r2SCAN+U gives PuLa3O6Cl3 [P21, no. 4] a magnetisation of 0.10 T. r2SCAN meta-GGA predicts that Au4Ag3Pt2 [C2/m, no. 12] has a permittivity at 633 nm (ε1) of -9.0 and a permittivity at 633 nm (ε2) of 15. r2SCAN+rVV10 gives La4SrSb5 [Immm, no. 71] a field gradient Vzz (Sr) of -1.79 ×10²¹ V/m², a field gradient's asymmetry (Sr) of 0.46, a quadrupole coupling size (Sr) of 13.2 MHz and a highest NQR line (Sr) of 2.16 MHz. r2SCAN meta-GGA predicts that Ga2AgSr [Cmcm, no. 63] (remark: metallic, and in good metals electrons carry most of the heat) has a bulk over shear modulus of 1.64, a longitudinal sound speed of 3.90 km/s, a transverse sound speed of 2.26 km/s, a mean sound speed of 2.51 km/s, a Debye temperature of 267 K and a minimum lattice thermal conductivity of 0.60 W/(m K).